First-principles data

compound; space group; case; method; remark; result
wurtzite AlN; -; yttrium-on-aluminum substitution (Y(Al)), charge +1, spin 1/2, about Cs symmetry, nucleus: N with 4 Al at 1.85 to 1.91 Å, 2.78 Å from the atom with the most spin, mean of 2 alike; r²SCAN on HSE06 geometries; in a test radical the isotropic part was over 25% off the all-electron value; "isotropic part of the nitrogen-14 hyperfine tensor 4.09 MHz; ¹⁴N anisotropic hyperfine constant b (A∥ = a + 2b) 4.00 MHz"
h-BN; -; carbon–vacancy defect pair (C(B)–V(N)), at the measured lattice, charge -1, spin 1/2, about C1 symmetry, nucleus: N with 2 B at 1.47 to 1.56 Å and 1 C at 1.60 Å, 1.6 Å from the atom with the most spin; DD-PBE0 on HSE06 geometries; this charge is never the stable one; "isotropic part of the nitrogen-14 hyperfine tensor -2.98 MHz; ¹⁴N anisotropic hyperfine constant b (A∥ = a + 2b) 3.17 MHz; ¹⁴N NQCC 3.45 MHz; ∫(ρ↑ − ρ↓) dV over the atom's Voronoi cell 0.043 electrons"
wurtzite GaN; -; boron–beryllium defect pair (B(Ga)–Be(Ga)), charge 0, spin 1/2, about Cs symmetry, nucleus: N with 1 B at 1.67 Å and 3 Ga at 1.98 to 2.00 Å, 2.51 Å from the atom with the most spin; PBEsol on HSE06 geometries; -; "isotropic part of the nitrogen-14 hyperfine tensor 14.8 MHz; ¹⁴N anisotropic hyperfine constant b (A∥ = a + 2b) 5.19 MHz; ¹⁴N NQCC 1.06 MHz; ∫(ρ↑ − ρ↓) dV over the atom's Voronoi cell 0.101 electrons"
bixbyite In₂O₃; -; nitrogen–zinc defect pair (N(O)–Zn(In)), charge +2, spin 1, on the In site with 6 O at a mean 2.19 Å, about C1 symmetry, nucleus: N with 1 O at 1.26 Å and 1 Zn at 2.21 Å, part of the defect and with the most spin; HSE; -; "isotropic part of the nitrogen-14 hyperfine tensor 19.2 MHz; ¹⁴N anisotropic hyperfine constant b (A∥ = a + 2b) -17.2 MHz; ¹⁴N NQCC 1.88 MHz; EFG asymmetry parameter η 0.12; ∫(ρ↑ − ρ↓) dV over the atom's Voronoi cell 1.219 electrons; s-projected spin magnetization within the atom's PAW sphere 0.028 electrons"
alpha-Al₂O₃; -; gallium–nitrogen defect pair (Ga(Al)–N(O)), charge 0, spin 1/2, about C1 symmetry, nucleus: N with 1 Ga at 1.89 Å and 3 Al at 1.89 to 2.03 Å, part of the defect and with the most spin; DD-PBE0 on HSE06 geometries; -; "isotropic part of the nitrogen-14 hyperfine tensor 22.1 MHz; ¹⁴N anisotropic hyperfine constant b (A∥ = a + 2b) 38.9 MHz; ¹⁴N NQCC 5.98 MHz; ∫(ρ↑ − ρ↓) dV over the atom's Voronoi cell 0.828 electrons"
β-Si₃N₄; -; technetium-on-silicon substitution (Tc(Si)), charge 0, spin 1/2, about Cs symmetry, nucleus: N with 2 Si at 1.70 to 1.72 Å and 1 Tc at 1.87 Å, 1.87 Å from the atom with the most spin; r²SCAN on HSE06 geometries; in a test radical the isotropic part was over 25% off the all-electron value; "isotropic part of the nitrogen-14 hyperfine tensor -2.26 MHz; ¹⁴N anisotropic hyperfine constant b (A∥ = a + 2b) -0.56 MHz"
Si2N2O; Cmc21; B on Si's site next to N on O's site, charge 0, spin 1, about C1 symmetry, nucleus: N with 1 B at 1.56 Å and 2 Si at 1.73 Å, 2.45 Å from the atom with the most spin; r²SCAN on HSE06 geometries; in a test radical the isotropic part was over 25% off the all-electron value; "isotropic part of the nitrogen-14 hyperfine tensor 9.90 MHz; ¹⁴N anisotropic hyperfine constant b (A∥ = a + 2b) 3.82 MHz"
monoclinic HfO₂; P2₁/c; nitrogen–copper defect pair (N(O)–Cuᵢ), charge -1, spin 1/2, on the O site with 4 Hf at a mean 2.20 Å, about C1 symmetry, nucleus: N with 1 Cu at 2.11 Å and 4 Hf at 2.14 to 2.22 Å, part of the defect, 2.11 Å from the atom with the most spin; HSE; this charge is never the stable one; "isotropic part of the nitrogen-14 hyperfine tensor 0.51 MHz; ¹⁴N anisotropic hyperfine constant b (A∥ = a + 2b) 0.54 MHz; ¹⁴N NQCC 1.15 MHz; EFG asymmetry parameter η 0.34; ∫(ρ↑ − ρ↓) dV over the atom's Voronoi cell 0.010 electrons; p-orbital spin population in the atom's PAW sphere 0.004 electrons"